Computed values

gaseous WCl5(py), name: pentachloro(pyridine)tungsten; ωB97X-D3(BJ); shortest centre–ligand W–Cl bond distance 2.258 Å; maximum W–Cl distance (central atom to ligand) 2.324 Å; interatomic distance d(W-N) 2.273 Å; smallest angle subtended at tungsten by two bonded chlorine atoms 90 deg; largest Cl–W–Cl bond angle 178 deg; smallest Cl–W–N bond angle 81 deg